Computed values

compound & symmetry & system & method & result \\
\hline
CrSiF6 & P-1 & - & r2SCAN+U shifted to the HSE06 gap & long-wavelength limit of the optical refractive index n∞ 1.42; electronic dielectric constant 2.01; index of refraction at 589 nm 1.42; long-wavelength Δn 0.012; Δn(589 nm) 0.012; constringence 100 \\
Rb2Ag2VTe4 & C222 & - & HSE06 & computed energy gap 0.73 eV \\
Na6AlF12 & R-3 & - & r²SCAN & E_VBM − E_VBM(opposite spin) 0.02 eV \\
BaNiF6 & R-3m & - & r2SCAN+U & shear modulus G 25.2 GPa; Young's modulus of elasticity 66.2 GPa; Poisson's ratio σ 0.31; density 4.78 g cm⁻³; bulk modulus −V(∂P/∂V) 58.5 GPa; universal elastic anisotropy index 0.84 \\
MgRuZn6 & C2/m & Mössbauer hyperfine parameters of 99Ru & r²SCAN & chemical isomer shift of Ru relative to ruthenium metal -0.65 mm/s; ruthenium nuclear quadrupole coupling e²Qq -0.24 mm/s; zz component of the Ru electric-field-gradient tensor in its principal axis system -3.16 ×10²¹ V/m²; Ru-site field-gradient asymmetry parameter 0.26 \\
AgAu2Zn & P4/mmm & - & r²SCAN & mean atomic volume 16.5 Å3/atom \\
HfZnGa6 & P4/mmm & - & r²SCAN & spectral reflectance R(λ) at 450 nm 73 %; spectral reflectance R(λ) at 550 nm 76 %; spectral reflectance R(λ) at 633 nm 76 %; spectral reflectance R(λ) at 650 nm 76 % \\
NiBSe3 & C2/m & - & r2SCAN+rVV10 & average Bader charge of Ni 0.52 e; average Bader charge of B 0.62 e; average Bader charge of Se -0.38 e \\
C2H6MgO6 & Pbca & - & r2SCAN+rVV10 & shortest H–O bond length 0.97 Å; shortest H–C bond length 1.10 Å; shortest C–O bond length 1.26 Å; shortest Mg–O bond length 2.05 Å \\
Pd2Pt8Al & Immm & - & r²SCAN & magnitude of the Al quadrupole coupling constant 0.912 MHz; highest Al NQR frequency 0.267 MHz \\
Mg3Au5 & P4/mmm & - & r²SCAN & average Bader charge of Mg 1.63 e; average Bader charge of Au -0.98 e \\
La2Pd2Si & Immm & - & r²SCAN & shortest Pd–Si bond length 2.69 Å; shortest La–Pd bond length 2.98 Å \\